First-principles data

Formula, Case, Method, Remark, ⁶⁹Ga isotropic hyperfine coupling [MHz], Axial hyperfine coupling constant b of ⁶⁹Ga (with A∥ = a + 2b) [MHz]
β-gallia, "Os_Ga, charge +1, spin 1, on the Ga site with 6 O at a mean 2.00 Å, about Cs symmetry, nucleus: Ga with 4 O at 1.82 to 1.90 Å, 3.36 Å from the atom with the most spin", DD-PBE0 on HSE06 geometries, the isotropic part lacks core polarization, 22.7, 1.79